Computed values

Crystal & Space group & Case & Functional & Result \\
\hline
gaseous Co(CH3CH(CH3)O)(acac) & - & acac: acetylacetonate & ωB97X-D3(BJ) & electric dipole moment 3.91 D \\
HfSiO₄ & I4₁/amd, tetragonal & Ti_Hf center, charge -1, spin 1/2, about D2d symmetry, nucleus: Ti with 8 O at 2.12 to 2.27 Å, part of the defect and with the most spin & HSE06 hybrid DFT & ∫(ρ↑ − ρ↓) dV over the atom's Voronoi cell 0.924 electrons; s-orbital spin population in the atom's PAW sphere 0.005 electrons; local p-channel spin population (PAW-sphere projection) 0.005 electrons; d contribution to the site's PAW-sphere spin magnetisation 0.897 electrons \\